{"compound": "YPd2Ge", "space_group": "Pnma, #62", "system": "(100) slab", "method": "r2SCAN", "work function [eV]": 2.9}
{"compound": "AlAsO3", "space_group": "R-3", "system": "(0001) surface", "method": "band alignment in G0W0 (on r²SCAN's bands)", "ionisation energy by G0W0 [eV]": 7.62, "electron affinity by G0W0 at the most stable face [eV]": 1.13}
{"compound": "Cs2SnF6 (cesium hexafluorostannate(IV))", "space_group": "P-3m1, #164", "method": "derived from HSE06, and from the study of doping limits (r²SCAN, against HSE06's band edges)", "span between the two doping limits [eV]": 6.69}
{"compound": "K2Cu2HfSe4", "space_group": "C2/m, #12", "system": "(001) slab", "method": "r2SCAN", "surface energy [J/m²]": 0.3}
{"compound": "Hf2MoIn", "space_group": "Fm-3m, #225", "system": "(110) slab", "method": "r2SCAN", "surface energy [J/m²]": 1.9}
{"compound": "Ca3Ga3NbSi2O14 (calcium niobium gallium silicate)", "space_group": "P321, #150", "method": "HSE06", "calculated least direct gap [eV]": 5.41, "calculated band gap with spin-orbit coupling [eV]": 5.31}
{"compound": "Rb2SeS", "space_group": "Cmcm, #63", "method": "r²SCAN+rVV10", "shear modulus [GPa]": 7, "Young's modulus [GPa]": 20}
{"compound": "τ-manganese aluminum", "system": "double counting: fixed, kelvin: 600", "method": "r²SCAN+DMFT at 600 K with a fixed double counting, paramagnetic", "paramagnet's gap by DMFT [eV]": 0.0, "largest instantaneous local moment along one axis by DMFT [μB]": 2.82}
{"compound": "CaPt3Si2", "space_group": "C2/m, #12", "system": "(101) slab", "method": "r2SCAN", "work function [eV]": 4.1}
{"compound": "Zn2SnGeAs4", "space_group": "I-4, #82", "method": "r²SCAN+rVV10", "share of the equilibrium shape on {001} [%]": 0.6}
{"compound": "Hf2GeSb3", "space_group": "P-4m2, #115", "method": "r2SCAN", "shear modulus [GPa]": 50, "Young's modulus [GPa]": 128}
{"compound": "Fe3CrV4O16", "space_group": "C2, #5", "system": "neutral Cr monovacancy (v_Cr), chromium-rich environment", "method": "r²SCAN+U", "formation energy [eV]": 8.6}
{"compound": "BiRhSe", "space_group": "P213, #198", "system": "(100) slab", "method": "the study of adsorption in HSE06 (starting from r²SCAN+rVV10's structures)", "remark": "at this coverage", "adsorption energy of H by HSE06 [eV]": -0.12}
{"compound": "Sr2YAg5S6", "space_group": "C2/m, #12", "method": "r2SCAN", "shear modulus [GPa]": 21, "Young's modulus [GPa]": 56}
{"compound": "MgAuZn2", "space_group": "I4/mmm", "system": "(112) surface", "method": "r2SCAN", "remark": "on (112), C next to Mg, H to Mg and Zn", "barrier to splitting adsorbed CH4 in r2SCAN [eV]": 1.95, "barrier to splitting gaseous CH4 in r2SCAN [eV]": 1.878, "transition-state energy for splitting CH4 in r2SCAN [eV]": 1.88}
{"compound": "Zr3NbC2N2", "space_group": "R-3m", "method": "r2SCAN", "density [g/cm³]": 7.12, "energy above competing phases [meV/atom]": 135, "cohesive energy [eV/atom]": 7.32, "states at Fermi level [per eV per atom]": 0.27}